DFT results

compound, space group, method, result
ordered Sr₀.₅Ca₀.₅Te₂, No. 125, GW (G0W0@r2SCAN), calculated energy band gap 1.20 eV
Ga₄AlAsN₆, No. 146, DFT (r2SCAN), mass per unit volume 5.439 g cm⁻³; average distance from each atom to its closest neighbor 1.913 Å; a-axis lattice constant 5.674 Å; lattice parameter c 15.27 Å; average of the 4 shortest interatomic distances from the As site 2.144 Å
ZrTa₂WC₄, No. 12, r2SCAN+D3(BJ)+SOC, calculated energy band gap 0.00 eV
Sr2UZnO6, Fm-3m, PBEsol+U, Poisson's ratio from the Hill-averaged bulk and shear moduli 0.335; polycrystalline longitudinal elastic wave velocity v_l 5.293 km/s; shear sound speed (polycrystalline) 2.636 km/s; Debye temperature from elastic constants 365.9 K